Simulation summary

[HSEsol] Cd15Zn16InPTe31 (Cm): total magnetic moment per atom = 0.00 Bohr magnetons per atom
[r²SCAN] HfMo2O8 (P213): total magnetic moment per atom = 0.00 Bohr magnetons per atom
[r2SCAN+rVV10] Cs₁₀LiBiCu₄Nb₄Te₂₀ (C2): total magnetic moment per atom = 0.00 Bohr magnetons per atom
[r²SCAN] Sr₁₅W₈PoO₄₀ (P1): total magnetic moment per atom = 0.00 Bohr magnetons per atom
[r2SCAN+rVV10] CdZn2BeS4 (I-42m): total magnetic moment per atom = 0.00 Bohr magnetons per atom
[r²SCAN] Ti-Nb-Mn-Fe compound TiNbMnFe (F4̄3m): total magnetic moment per atom = 0.00 Bohr magnetons per atom
[r²SCAN] SrCdHf₂O₆ (strontium cadmium hafnium oxide) (Pmc2₁): total magnetic moment per atom = 0.00 Bohr magnetons per atom
[r2SCAN+rVV10] KLa₃Pd₂Te₃ (potassium lanthanum palladium telluride) (P3̄m1): total magnetic moment per atom = 0.00 Bohr magnetons per atom
[r2SCAN+rVV10] Na6TaSbS8 (P-4): total magnetic moment per atom = 0.00 Bohr magnetons per atom
[r²SCAN] Ba₄Be₄Ge₁₉ (barium beryllium germanide) (I4̄3m): total magnetic moment per atom = 0.00 Bohr magnetons per atom
[r2SCAN+rVV10] ScVO4 (C2/m): total magnetic moment per atom = 0.00 Bohr magnetons per atom
[r2SCAN+rVV10] Zn₃(OH)₂S₂ (Fdd2): total magnetic moment per atom = 0.00 Bohr magnetons per atom
[r2SCAN+rVV10] Dy₆OsO₁₂ (dysprosium osmium oxide) (R3̄) (remark: 4f moments left out; the magnetic order is undecided): total magnetic moment per atom = 0.11 Bohr magnetons per atom
[r2SCAN+rVV10] Ge₂SiO₆ (Ibam): total magnetic moment per atom = 0.00 Bohr magnetons per atom
[r2SCAN+rVV10] NiPtSiP₂Se (Pca2₁): total magnetic moment per atom = 0.00 Bohr magnetons per atom
[r2SCAN+rVV10] KCuSc2Se4 (Cmcm): total magnetic moment per atom = 0.00 Bohr magnetons per atom
[r2SCAN+D4] La-Pt-Au-Bi compound La₂PtAuBi₂ (P3̄m1): total magnetic moment per atom = 0.00 Bohr magnetons per atom
[HSE06+D3] TlIn₇P₈S₃₂ (P2): total magnetic moment per atom = 0.00 Bohr magnetons per atom
[r2SCAN+U] Sr₆MgFe₂WO₁₄ (C2) (remark: the magnetic order is undecided): total magnetic moment per atom = 0.33 Bohr magnetons per atom
[r2SCAN+rVV10] indium(III) arsenate (P2/c): total magnetic moment per atom = 0.00 Bohr magnetons per atom
[HSE] InGaZrSn4O13 (C2/m): total magnetic moment per atom = 0.00 Bohr magnetons per atom
[r²SCAN] Ca-Ni-Al compound CaNi₃Al₂ (P4/nmm): total magnetic moment per atom = 0.00 Bohr magnetons per atom
[r²SCAN] CsY2Si2Te2 (P-3m1): total magnetic moment per atom = 0.00 Bohr magnetons per atom
[r2SCAN+rVV10] Li4Bi3SbSe8 (R-3m): total magnetic moment per atom = 0.00 Bohr magnetons per atom
[GGA-PBEsol] Ba₃CrO₅ (barium chromium oxide) (P4/mmm) (remark: the magnetic order is undecided): total magnetic moment per atom = 0.22 Bohr magnetons per atom
[r²SCAN] Pd₂ZnSi (palladium zinc silicide) (Fm3̄m): total magnetic moment per atom = 0.00 Bohr magnetons per atom
[r²SCAN] LiPr₂SbO₆ (P2₁/c) (remark: 4f moments left out): total magnetic moment per atom = 0.00 Bohr magnetons per atom
[HSEsol] ZnGaPS (Pca2₁): total magnetic moment per atom = 0.00 Bohr magnetons per atom
[r²SCAN] IrMoO₆ (iridium molybdenum oxide) (P2₁/c): total magnetic moment per atom = 0.00 Bohr magnetons per atom
[r²SCAN] Tl₂CdSiS₄ (I4̄2m): total magnetic moment per atom = 0.00 Bohr magnetons per atom
[r²SCAN] Ni-Os-Zn-Ga compound Ni₁₃OsZn₆Ga₄ (P1): total magnetic moment per atom = 0.00 Bohr magnetons per atom
[r2SCAN+rVV10] SnSb₂O₆(OH)₂ (C2/m): total magnetic moment per atom = 0.00 Bohr magnetons per atom